{"compound": "CoCsHoSe3", "space_group": "Cmcm", "method": "r2SCAN+rVV10", "elastic constant (C44) [GPa]": 10.4, "elastic constant (C55) [GPa]": 22.4, "elastic constant (C66) [GPa]": 18.4}
{"compound": "InPd4Y", "space_group": "F-43m", "method": "DFT (r2SCAN)", "mean Bader basin volume (Y) [Å³]": 14.9, "mean Bader basin volume (Pd) [Å³]": 18.2, "mean Bader basin volume (In) [Å³]": 20.0}
{"compound": "Rh6Sc5Y", "space_group": "Cmmm", "method": "DFT (r2SCAN)", "plasma frequency [eV]": 4.44, "rms Fermi velocity [×10⁵ m/s]": 6.60, "resistivity times mean free path [×10⁻¹⁶ Ω m²]": 17.4, "lowest plasma frequency [eV]": 4.32, "highest plasma frequency [eV]": 4.54, "resistivity times mean free path along best axis [×10⁻¹⁶ Ω m²]": 16.8}
{"compound": "NpO6U2", "space_group": "P-3m1", "method": "r2SCAN+U", "mean Bader basin volume (U) [Å³]": 16.1, "mean Bader basin volume (Np) [Å³]": 15.7, "mean Bader basin volume (O) [Å³]": 12.4}
{"compound": "Ce2K3S6Sc", "space_group": "C2/m", "method": "r2SCAN+rVV10 shifted to the HSE06 gap", "refractive index at long wavelengths": 2.04, "electronic permittivity": 4.16, "refractive index at 589 nm": 2.10, "birefringence at long wavelengths": 0.110, "birefringence at 589 nm": 0.133, "Abbe number": 19}
{"compound": "RuRh2Pd2", "space_group": "P-3m1", "method": "DFT (r2SCAN)", "absorption of a small sphere in water (400 to 700 nm) [μm²/μm³]": 7.5, "absorption of a small sphere in water (700 to 1350 nm) [μm²/μm³]": 1.5}
{"compound": "Al3GaNiY", "space_group": "Cmcm", "method": "DFT (r2SCAN)", "electrons per atom (filled shells, Ga 4p)": 2.2, "band centre from the Fermi level (filled shells, Ga 4p) [eV]": -3.02, "electrons per atom (filled shells, Al 3p)": 2.2, "band centre from the Fermi level (filled shells, Al 3p) [eV]": -3.77}
{"compound": "K2Mg2Ge2O7", "space_group": "P-31m", "method": "DFT (r2SCAN)", "hole mass (in the ab plane) [m_e]": 3.0, "hole mass (along c) [m_e]": 4.9}